Simulation summary

Task: estimate the DFT-HSE06 result for tetragonal CdF₆K₂Na [I4/m] (remark: doubtful: it includes the strain energy of another functional's geometry).
Answer: formation energy -2.30 eV atom⁻¹

Task: estimate the DFT (LDA) result for the (100) surface of TiTaW4 [Cmmm] (8.9 Å film) (remark: doubtful).
Answer: electronic DOS in a window of about ±0.2 eV centered on the Fermi energy 0.833 states/eV per atom

Q: What does DFT-HSE06 give for Fr2RbLuF6 [Fm-3m]?
A: The volume is 23.0 Å³ per atom.

Q: What does DFT-r2SCAN give for the neutral Ru self-interstitial in orthorhombic Al₃C₄Nb₈Ru [Imm2] (supercell size: 32 atoms)?
A: The electronic DOS in a window of about ±0.4 eV centered on the Fermi energy is 0.449 states/eV per atom.

Task: estimate the SevenNet-l3i5 (machine-learned potential) result for Ca2ZrO4 [Pbam].
Answer: formation energy -3.17 eV atom⁻¹

Q: What does DFT-HSE06 give for the (100) surface of Be4B [P4/nmm] (5.0 Å film)?
A: The calculated band gap is 0.00 eV.

Q: What does DFT-HSE06 give for SrHOBr [C2/m]?
A: The volume is 21.2 Å³ per atom.

Q: What does DFT-PBEsol give for Ga substituting for Al (next to 3 As and 1 Sb) in In5Al2As4Sb3 [Cm] (1 in 6)?
A: The substitution energy is 0.21 eV.

Task: estimate the PET-OMat-S (machine-learned potential) result for triclinic CoFe₃In₄Ti₈ [P1].
Answer: formation energy -0.25 eV atom⁻¹

Q: What does DFT-PBEsol give for a substitutional Be atom (site 2 of 2) in Ge-III (site fraction 1/24) (remark: doubtful)?
A: The substitution energy is 1.50 eV.

Task: estimate the MGGAC result for tetragonal CaFe₂PSi [I4mm].
Answer: electronic DOS in a window of about ±0.2 eV centered on the Fermi energy 0.757 states/eV per atom

Q: What does HISS give for a (101̄0)-oriented hexagonal Pt₂SnY surface [P6₃/mmc] (11.7 Å thick film) (remark: doubtful: it includes the strain energy of another functional's geometry)?
A: The specific surface energy is 1.83 J/m².